Calculated properties

- glassy MgSiO3, reaction Mg-O + H2 → Mg-H + H-O of one molecule with one Mg-O bond, at one 2.01 Å bond picked for a low transition state, with the attacked Mg bonded to 4 O, and the leaving O to 1 Si and 3 Mg at angles of 88°, 91° and 122° to the bond, before the molecule comes: r2SCAN+rVV10 (remark: a learned potential made the glass) q_Bader(attacked Mg) 1.68 e, partial charge (Bader) on the leaving O -1.66 e